We ran r2SCAN on ScZr2V3N3 (P4/mmm) and found that its atomic volume is 13 Å3/atom.
When NbCoSi(101) (Pnma) is calculated with RPBE (remark: on (101), next to Co and Nb), the dissociative adsorption barrier of gas-phase N2 (RPBE) is 0.52 eV, the activation barrier E_a for N2(ads) dissociation calculated with the RPBE functional is 1.18 eV and the transition-state energy E_TS for dissociative adsorption of N2 with the RPBE functional is 0.52 eV.
When Sr12Pd12Ag12Zn8Ga (Pm-3m) is calculated with r2SCAN, the mass per unit volume is 7.21 g/cm^3, the E_compound − E_competing phases is 77 meV atom⁻¹, the cohesive energy per atom is 3.09 eV atom⁻¹ and the electronic density of states at the Fermi level N(E_F) is 0.37 per eV per atom.
We ran r2SCAN on MgZn2O3(10-1) (P21/c) and found that its specific surface energy is 1.1 J/m².
We ran r2SCAN on KHf5Se8(20-1) (C2/m) and found that its specific surface energy is 0.3 J/m².
We ran r²SCAN+rVV10 on Y2CI2 (P-3c1) and found that its formation energy is -1.2 eV atom⁻¹.
We ran r²SCAN+rVV10 on KYHfTiO6 (P21/c) and found that its mass per unit volume is 5.75 g/cm^3, its E_compound − E_competing phases is 35 meV atom⁻¹ and its cohesive energy per atom is 6.86 eV atom⁻¹.
We ran r²SCAN+rVV10 on LiHgI3 (I-4) and found that its total magnetic moment per atom is 0.0 Bohr magnetons per atom.